Q: What does GGA-PBEsol give for BaSrSnPbO6 (space group F-43m) (remark: doubtful: the cell and its end members may not have kept one structure)?
A: The energy of mixing from Ba2SnPbO6 and Sr2SnPbO6 in the Fm-3m structure is 2.920 meV/atom.

Q: What does HSEsol give for O₄SiZn₂ (space group I4̄2d, no. 122)?
A: The theoretical widest gap near the Fermi level is 4.621 eV and the theoretical gap between filled and empty levels is 4.621 eV.
As measured, O4SiZn2 (willemite, R-3) has a band gap of 5.4 eV.

Task: estimate the WC result for a neutral missing phosphorus atom (next to 3 Mo and 3 Ta) in MoP₃TaW (space group P3m1, no. 156) (24-atom cell).
Answer: density of states within about 0.4 eV of the Fermi level 0.515 states/eV per atom

Q: What does HSE give for In6Ga6S6TeSe5 (space group P31m)?
A: The theoretical band gap is 1.35 eV.

Task: estimate the GGA-PBEsol result for a (110) slab of Ga₂IrLi (about 8 Å thick).
Answer: work function 4.11 eV

Q: What does GGA-PBE give for substitutional magnesium on the aluminum site in ordered Ga₀.₇₅Al₀.₂₅N (space group Pmc2₁, no. 26) (1 in 4)?
A: The lattice constant a is 3.209 Å, the lattice constant b is 11.13 Å, the lattice constant c is 5.212 Å, the mean distance from the doped site to its 4 nearest neighbours is 2.048 Å and the change in volume per atom is 1.400 %.

Task: estimate the MS2 result for substitutional strontium on the potassium site in Au₅K (space group P6/mmm, no. 191) (1 in 6) (remark: doubtful: it includes the strain energy of another functional's geometry).
Answer: substitution energy -1.60 eV

Q: What does GGA-PBEsol give for the (110) surface of MnFe2Ni3 (space group Pmmm) (4.0 Å film)?
A: The work function is 4.78 eV.

Q: What does HSE06@PBE give for the (010) surface of GaAlSb2 (space group Pmc21) (22.7 Å film)?
A: The theoretical smallest direct gap is 1.129 eV.

Q: What does revPBE give for the (100) surface of Bi2O2S (space group I4/mmm) (7.6 Å film)?
A: The theoretical band gap is 1.74 eV.

Q: What does optB88-vdW give for a 2D sheet of MoSSe (space group P6₃mc, no. 186) (2 layers)?
A: The hole mass (harmonic mean over directions) is 1.173 m_e.

Q: What does revPBE+D3(BJ) give for a neutral missing silicon atom (site 2 of 2) in ordered Ge₀.₂₅Si₀.₇₅O₂ (space group Cmmm, no. 65) (24-atom cell) (remark: doubtful: the moment doesn't fit the electron count, so bands are partly filled on this k-mesh)?
A: The theoretical widest gap near the Fermi level is 4.025 eV and the theoretical gap between filled and empty levels is 0.000 eV.